gaseous GaH3(OH2), name: aquatrihydridogallium
functional: ωB97M-V//ωB97X-D3(BJ)
weight of Ga-centered 4p orbitals in the fragmented anion's excess-electron orbital: 77 %
weight of Ga-centered 4s orbitals in the fragmented anion's excess-electron orbital: 11 %
weight of H-centered 1s orbitals in the fragmented anion's excess-electron orbital: 8 %
square root of the mean-square radius of the fragmented anion's excess-electron orbital: 2.1 angstrom

gaseous GaMe3(OMe2), name: (dimethyl ether)trimethylgallium
functional: ωB97M-V//ωB97X-D3(BJ)
remark: the ion is at best metastable
weight of Ga-centered 4p orbitals in the fragmented anion's excess-electron orbital: 58 %
weight of Ga-centered 4s orbitals in the fragmented anion's excess-electron orbital: 14 %
weight of H-centered 1s orbitals in the fragmented anion's excess-electron orbital: 9 %
weight of C-centered 2p orbitals in the fragmented anion's excess-electron orbital: 6 %
excess-electron MO character beyond the occupied free-atom AO shells in the dissociated anion: 9 %
square root of the mean-square radius of the fragmented anion's excess-electron orbital: 2.4 angstrom